Simulation summary

With r²SCAN, we obtain for B2Ba2ClO6Y (space group P2_1/m) a volume of 16.0 Å³ per atom.